Simulation summary

tetragonal Ta3Mo2Fe (P4/mmm); r2SCAN; L*: 79; CIELAB a*: -1; CIE b*: 2; chroma in the CIE L*a*b* colour space: 3
tetragonal CaIrZn3 (P4/nmm); r2SCAN; L*: 82; CIELAB a*: -4; CIE b*: 11; chroma in the CIE L*a*b* colour space: 12
orthorhombic Sc6Ru5Sb (Immm); r2SCAN; L*: 73; CIELAB a*: 2; CIE b*: 3; chroma in the CIE L*a*b* colour space: 3
cubic MnNiPdGa (F-43m); r2SCAN; L*: 73; CIELAB a*: 0.00; CIE b*: 1; chroma in the CIE L*a*b* colour space: 1